First-principles data

compound  symmetry  system  method  result
rhombohedral ordered ZnS0.75Se0.25  R3m, rhombohedral  -  r2SCAN meta-GGA  frequency of the lowest Γ-point optical mode (negative values denote imaginary frequencies) 49.93 cm-1; mean κ_lat (T = 300 K) 17.99 W m⁻¹ K⁻¹; κph(300 K) perpendicular to the c axis 19.48 W m⁻¹ K⁻¹; mean phonon thermal conductivity κph at room temperature, excluding phonon-isotope scattering 18.95 W m⁻¹ K⁻¹
tetragonal GaIn2Sb3  I-4m2, tetragonal  -  r2SCAN meta-GGA  frequency of the lowest Γ-point optical mode (negative values denote imaginary frequencies) 41.07 cm-1; mean κ_lat (T = 300 K) 11.84 W m⁻¹ K⁻¹; κph(300 K) perpendicular to the c axis 12.77 W m⁻¹ K⁻¹; c-axis component of the lattice thermal conductivity tensor at room temperature 9.979 W m⁻¹ K⁻¹; mean phonon thermal conductivity κph at room temperature, excluding phonon-isotope scattering 11.94 W m⁻¹ K⁻¹
In3AuAs4  I-42m  -  HSE06 hybrid DFT  frequency of the lowest Γ-point optical mode (negative values denote imaginary frequencies) 45.56 cm-1
rock-salt TaC  Fm-3m  -1% biaxial strain in the (110) plane  PET-OMat-S (machine-learned potential)  frequency of the lowest Γ-point optical mode (negative values denote imaginary frequencies) 517.1 cm-1
C38-type AlMnGe  -  +2% uniaxial strain along [001]  SevenNet-0 (machine-learned potential)  frequency of the lowest Γ-point optical mode (negative values denote imaginary frequencies) 88.09 cm-1
CsKNaSb  P-3m1  -1.5% uniaxial strain along [11-20]  PET-OMat-S (machine-learned potential)  frequency of the lowest Γ-point optical mode (negative values denote imaginary frequencies) 30.79 cm-1
rhombohedral TaK7O6  R3, rhombohedral  -  DFT (PBEsol)  frequency of the lowest Γ-point optical mode (negative values denote imaginary frequencies) 18.97 cm-1; mean electronic dielectric constant ε∞ 3.416; orientationally averaged refractive index in the long-wavelength limit 1.848; birefringence (ne − no) -0.066
tetragonal Ag4Mg2EuSr5  I4/mmm, tetragonal  -  SevenNet-l3i5 (machine-learned potential)  frequency of the lowest Γ-point optical mode (negative values denote imaginary frequencies) 37.19 cm-1
tetragonal HgNaSbSe4  I-4, tetragonal  on the lattice of NaHgSbS4  DFT (PBEsol)  frequency of the lowest Γ-point optical mode (negative values denote imaginary frequencies) 27.55 cm-1
TiVGe  I4/mmm  -  DFT (PBEsol)  frequency of the lowest Γ-point optical mode (negative values denote imaginary frequencies) 132.4 cm-1
trigonal InGaAsBi  P3m1, trigonal  -  DFT (PBEsol)  frequency of the lowest Γ-point optical mode (negative values denote imaginary frequencies) 29.75 cm-1
V2Pt3Zn  P4/mmm  -  PET-OMAD-S (machine-learned potential)  frequency of the lowest Γ-point optical mode (negative values denote imaginary frequencies) 68.17 cm-1
tetragonal Ag2Ba2SeTeH2  P4mm, tetragonal  -  HSE06 hybrid DFT  frequency of the lowest Γ-point optical mode (negative values denote imaginary frequencies) 46.15 cm-1
tetragonal Rb2TeO4  I4/mmm, tetragonal  -  PET-OMat-S (machine-learned potential)  frequency of the lowest Γ-point optical mode (negative values denote imaginary frequencies) 88.45 cm-1
monoclinic Ga4SrSe7  C2/c, monoclinic  -  DFT (PBEsol)  frequency of the lowest Γ-point optical mode (negative values denote imaginary frequencies) 13.35 cm-1
trigonal Ca2SrBaO2Te2  P3m1, trigonal  +3.6% biaxial strain in the (0001) plane  r2SCAN+D4  frequency of the lowest Γ-point optical mode (negative values denote imaginary frequencies) 47.55 cm-1; mean electronic dielectric constant ε∞ 4.181; orientationally averaged refractive index in the long-wavelength limit 2.045; birefringence (ne − no) -0.017